{"compound": "La6GeBi2", "space_group": "Amm2, #38", "method": "DFT-PBEsol", "formation energy [eV per atom]": -0.72}
{"compound": "SnRuLa3", "space_group": "Fmmm, #69", "method": "PET-OMat-S (machine-learned potential)", "formation energy [eV per atom]": -0.45}